DFT results

When an In atom (neighbours O at 2.04, 2.05, 2.05 and 2.16 Å; nearest metal Zn at 3.21 Å; 2.32 Å from the defect) at an O vacancy (charge +2; the missing O was bonded to 3 In and 1 Ga; nearest metals Ga at 2.1 Å, In at 2.3 Å, In at 2.6 Å, In at 2.6 Å and Ga at 3.3 Å) in reduced-density amorphous InGaZnO4 (ρ = 5.53 g cm⁻³) is calculated with r2SCAN meta-GGA (remark: such values missed their lab check, which had only other elements; a learned potential made the glass; includes a lasting rearrangement of the glass), the ¹¹⁵In quadrupole coupling C_Q (eQV_zz/h) is -237 MHz and the electric-field-gradient (EFG) asymmetry η is 0.79.